B3LYP-D4/C-PCM with no outer waters gives [WO(C2H2O3)(OH)2(H2O)](aq) (distorted octahedral, singlet, ligand bound by 1 alcohol O and 1 carboxyl O; ligand, in any protonation state: glycolate) a bond length from W to the ligand's alcohol O of 1.919 Å, a bond distance between the tungsten centre and the carboxyl O donor atom of 2.063 Å, a W–O(oxo) bond distance of 1.714 Å, a tungsten–hydroxide bond length of 1.897 Å and a bond length R(W–OH₂) of 2.384 Å.